Computed values

compound & space group & theory & result \\
\hline
Sc-Mg-Pd-Sn compound ScMgPdSn & F$\bar{4}$3m, #216 & r²SCAN & scandium 3d occupation number per atom 2.0; scandium 3d band centre (filled states only, Fermi level at zero) -2.20 eV; palladium 4d occupation number per atom 9.5; palladium 4d band centre (filled states only, Fermi level at zero) -3.17 eV; tin 5s occupation number per atom 1.5; tin 5s band centre (filled states only, Fermi level at zero) -8.15 eV \\
Cs$_{2}$Mn$_{3}$Te$_{4}$ (cesium manganese telluride) & Ibam, #72 & r²SCAN+rVV10 & tellurium 5p occupation number per atom 5.0; occupied Te 5p band center relative to the valence band maximum -1.83 eV \\
Ba$_{2}$PO$_{3}$N & Pnma, #62 & r²SCAN & barium 5p occupation number per atom 5.9; occupied Ba 5p band center relative to the valence band maximum -11.74 eV; phosphorus 3p occupation number per atom 1.1; occupied P 3p band center relative to the valence band maximum -5.28 eV; oxygen 2p occupation number per atom 5.1; occupied O 2p band center relative to the valence band maximum -3.64 eV \\
Sc$_{6}$PtAs$_{2}$ (scandium platinum arsenide) & P$\bar{6}$2m, #189 & r²SCAN & scandium 3d occupation number per atom 1.9; scandium 3d band centre (filled states only, Fermi level at zero) -1.93 eV; platinum 5d occupation number per atom 8.9; platinum 5d band centre (filled states only, Fermi level at zero) -4.08 eV; arsenic 4s occupation number per atom 1.6; arsenic 4s band centre (filled states only, Fermi level at zero) -11.63 eV \\